Calculated properties

At the r²SCAN level, V2IrC (R3m) shows an absorption of a small sphere in water (400 to 700 nm) of 9.4 μm²/μm³ and an absorption of a small sphere in water (700 to 1350 nm) of 2.8 μm²/μm³.
According to r2SCAN+U, MnAl2O4 (Imma) has an elastic constant (C44) of 133 GPa, an elastic constant (C55) of 116 GPa and an elastic constant (C66) of 75.6 GPa.
According to r2SCAN+rVV10, Cs5AgO2Te (P4/mmm) has a hole mass (in the ab plane) of 1.3 m_e and a hole mass (along c) of 29 m_e.
At the r²SCAN level, NaRu2(P2O7)2 (P-1) shows a states at the Fermi level per eV per atom of its element (Ru 4d) of 1.21, a states at the Fermi level per eV per atom of its element (P 3p) of 0.013 and a states at the Fermi level per eV per atom of its element (O 2p) of 0.049.
According to HSE, Cs2AgH3 (C2/c) has a calculated band gap of 2.9 eV.
At the r²SCAN level, Ta3ReRu (P4/mmm) shows an electrons per atom (filled shells, Ta 5d) of 3.9, a band centre from the Fermi level (filled shells, Ta 5d) of -2.97 eV, an electrons per atom (filled shells, Re 5d) of 6.0, a band centre from the Fermi level (filled shells, Re 5d) of -3.10 eV, an electrons per atom (filled shells, Ru 4d) of 7.3 and a band centre from the Fermi level (filled shells, Ru 4d) of -3.66 eV.
At the r²SCAN level, Pt3Cu4Au2 (C2/m) shows a reflectance (450 nm) of 56 %, a reflectance (550 nm) of 63 %, a reflectance (633 nm) of 66 % and a reflectance (650 nm) of 66 %.
According to r²SCAN, ScIrO4 (P2_1/c) has a magnetic moment of 0.0 μB/atom.